Simulation summary

hybrid DFT (HSE06) run on GeIn2N4Zn (space group I-42m, no. 121) finished: computed energy band gap = 1.54 eV
DFT (r2SCAN) run on Fe-Pd compound Fe5Pd7 (space group P4/mmm, no. 123) finished: cell volume per atom = 13.9 A^3/atom
DFT (r2SCAN) run on LiTa3O8 (space group P21/c) finished: aa component of the lattice thermal conductivity tensor at 300 K (BTE with r2SCAN force constants) = 3.04 W m⁻¹ K⁻¹, lattice thermal conductivity along the b axis at 300 K (BTE, r2SCAN) = 3.97 W m⁻¹ K⁻¹, c-axis lattice thermal conductivity at 300 K from the Boltzmann transport equation with r2SCAN = 2.99 W m⁻¹ K⁻¹, mean free path above which phonons carry half of the heat at 300 K (Boltzmann transport, r²SCAN) = 32.1 nm, isotopically pure average lattice thermal conductivity at 300 K (r2SCAN, BTE) = 3.29 W m⁻¹ K⁻¹, proportion of heat-carrying phonon scattering due to four-phonon interactions in an r2SCAN BTE calculation at 300 K = 5.8 %
DFT (r2SCAN) run on BaAuO2 (space group C2/m) finished: enthalpy of formation = -1.63 eV/atom